r2SCAN ΔSCF on r2SCAN+rVV10 geometries predicts that a surface Ti atom (bonded to 8 Si, and to O of the adsorbate; 0.1 Å above the adsorbate-free surface's top heavy atom; one of 2 alike) beside reacted MoO2Cl2 (split into ClMoO2 (on Si and Ti) and Cl (on Ti)) on bare C54-phase TiSi2(001) (surface concentration Γ = 0.64 nm⁻²) (remark: its lab check passed, but had no case like this; the thin slab distorts; the surface is metastable, as it has a lower form; other products may be lower) has a Ti 2p3/2 core-level shift with respect to the substrate line of 0.86 eV, an initial-state Ti 2p3/2 chemical shift referenced to the substrate signal of 1.04 eV and a final-state (screening) contribution to the Ti 2p3/2 binding energy shift from the substrate line of -0.18 eV.